formula	symmetry	functional	calculated bandgap energy [eV]
CuPO2F2	Cmcm	r2SCAN+rVV10	2.3